Calculated properties

Formula & Space group & System & Theory & Remark & Result \\
\hline
CoW$_{4}$Ta$_{5}$ & P4/mmm, #123 & - & r2SCAN+rVV10 & - & V/N 16 A^3/atom \\
PtTeCl$_{2}$ & - & neutral tellurium-on-platinum antisite (TePt) in a sheet, simulation box of 32 atoms & PBEsol & - & VBM depth below vacuum 6.8 eV \\
Ag2Zn3Ga2 & C2/m & - & PET-OMAD-S (machine-learned potential) & doubtful: it relaxed to a cell whose proportions differ from the given one's by over 8% & formation energy 0.0 eV/atom \\
Ga$_{10}$NiLa$_{2}$(101) surface & I4/mmm, #139 & 8.5 Å thick & r²SCAN & - & electronic density of states near the Fermi level (within about 0.2 eV) 0.365 states/eV per atom \\
Ga$_{4}$Au$_{2}$AgCuO$_{8}$ & C2/m, #12 & - & r²SCAN & - & V/N 12 A^3/atom \\
MnCd$_{4}$Se$_{4}$Te & I-4, #82 & phosphorus-for-tellurium substitution (PTe), site fraction 1/4 & PBEsol & - & total magnetization of the cell 19 μ_B; maximum site-projected spin moment 4.113 μ_B \\
Ba3SrTa2O9 & P63/m & S substituting for O (5-fold site), 1 in 18 & r2SCAN0 & - & computed largest eigenvalue gap in the neighborhood of the Fermi level 5.241 eV; computed electronic gap between occupied and empty levels 5.241 eV \\
Ta5WCN5 & Pm & - & HISS & - & electronic density of states near the Fermi level (within about 0.4 eV) 0.094 states/eV per atom \\
Pt$_{3}$Co(11-20) surface & R-3m, #166 & 4.1 Å thick & PBEsol & - & specific surface energy 2.4 J m-2 \\
9R-BaRuO3 & R-3m & F substituting for O (site 2 of 2), 1 in 18 & r2SCAN+D3(BJ)-ATM & doubtful: it includes the strain energy of another functional's geometry & ΔE$_{sub}$ -1.0 eV \\
alpha-cristobalite GeO2 & P41212 & (101) surface, 12.3 Å film & HSE06 & - & electron affinity 4.5 eV \\
In$_{4}$PtPdZr$_{2}$ & P4/mmm, #123 & - & r²SCAN & - & V/N 20 A^3/atom \\
Nb2In & I4/mmm & V substituting for Nb, 1 in 18 & TM & - & electronic density of states near the Fermi level (within about 0.4 eV) 0.887 states/eV per atom \\
Al4Zr2C5 & R-3m & Au substituting for Zr, 1 in 8 & r²SCAN & - & ΔE$_{sub}$ 7.2 eV \\
MoPtPd & Imm2 & (110) surface, 11.2 Å film & PBEsol & - & computed band gap 0.0 eV \\
Al$_{4}$Ga$_{2}$N$_{3}$P$_{3}$ & Cm, #8 & cadmium-for-gallium substitution (CdGa) (4-fold site), site fraction 1/4 & HSE06 & - & computed largest eigenvalue gap in the neighborhood of the Fermi level 0.416 eV; computed electronic gap between occupied and empty levels 0.000 eV \\